{"compound": "alpha-alumina", "system": "Na atom occupying an Al lattice site (Na_Al), net charge 0, spin quantum number 1, approx. C1 local symmetry", "method": "PBEsol on HSE06 geometries", "total spin-up minus spin-down population of the Al atoms [electrons]": -0.01, "total spin-up minus spin-down population of the Na atoms [electrons]": 0.02, "total spin-up minus spin-down population of the O atoms [electrons]": 1.99}